Calculated properties

Pm-3m HoRh(100) on Fd-3m MgSc2S4(100) was studied in r2SCAN+rVV10, where its shortest distance across equals 2.32 Å and its interface dipole equals -1.55 eV.